{"compound": "InGaN2", "space_group": "P-4m2", "method": "PET-OMat-S+D3(BJ) (machine-learned potential)", "energy of mixing from InN and GaN in the F-43m structure [meV/atom]": 45.66}